{"formula": "Fm-3m MgS(100) on Pnma Ca2Ge(001)", "xc": "r²SCAN+rVV10 with HSE06 band edges", "hole barrier from MgS into Ca2Ge [eV]": -3.02, "electron barrier from Ca2Ge into MgS [eV]": 0.124}
{"formula": "P4/mbm KAlF4(001) on P42/mnm SnO2(100)", "xc": "r²SCAN+rVV10 with HSE06 band edges", "hole barrier from KAlF4 into SnO2 [eV]": 1.87, "electron barrier from SnO2 into KAlF4 [eV]": 8.71}
{"formula": "monoclinic lanthanum oxyorthosilicate (100)/tetragonal rubidium tetrafluoroaluminate (001) interface", "xc": "r²SCAN+rVV10 with HSE06 band edges", "hole barrier from La2SiO5 into RbAlF4 [eV]": 2.37, "electron barrier from RbAlF4 into La2SiO5 [eV]": -1.04}
{"formula": "hexagonal magnesium telluride (11-20)/cubic barium oxide (100) interface", "xc": "r²SCAN+rVV10 with HSE06 band edges", "hole barrier from MgTe into BaO [eV]": 0.508, "electron barrier from BaO into MgTe [eV]": 0.395}